DFT results

According to BLYP, the (110) face of B1 CdO (5.0 Å thin film) has a calculated energy band gap of 0.00 eV. When bulk CdO (Fm-3m) is measured, the optical gap is 2.5 eV (direct).
According to LDA, the (11-20) face of trigonal AlScN2 [P3m1, #156] (5.0 Å thin film) has a calculated energy band gap of 1.76 eV.
At the AM05 level, tetragonal SnPbCs2Br4Cl2 [I4/mmm, #139] shows a calculated energy band gap of 1.04 eV.
According to HSE06@PBE, the (0001) surface of α-quartz SiO2 [P3221] (5.4 Å film) has a calculated energy band gap of 5.44 eV. In the lab, bulk SiO2 (hexagonal, P3121) shows a band gap of 8.9 eV (direct).
At the HSE06 level, rhombohedral Nb2LiNaO6 [R3, #146] shows a calculated energy band gap of 5.55 eV.
According to HSE06@PBE, trigonal Al2GaP3 [P3m1, #156] has a calculated energy band gap of 2.26 eV.
At the HSE06 level, a (010) surface slab of SnCa2Ge (with a thickness of about 9 Å, orientation given in the ordered crystal's own axes) shows a calculated energy band gap of 0.00 eV.
According to LDA, an ultrathin sheet of monoclinic SnTi2ZrTe8 [P2/m, #10] (thickness 1 layer) has a calculated energy band gap of 0.00 eV.